| Compound | Symmetry | System | Theory | Magnetic moment per atom [μB per atom] |
|---|---|---|---|---|
| Sr2CdOsO6 | Fm-3m | - | SCAN | 0.2 |
| MnZn | Pm-3m | lattice parameters set to AgZn values | PBEsol | 1.8 |
| Rb2AgCrF6 | Fm-3m | - | WC | 0.3 |
| CuMnO2 | C2/m | uniaxial strain ε = +0.75% along [010] | PBEsol | 1.0 |